Calculated properties

DFT-LDA predicts that CaGeN2 [I-42d] has a volume per atom of 12.6 Å³ per atom.

r²SCAN predicts that KIO4 [I41/a] has a net magnetization of 0.00 μB per atom.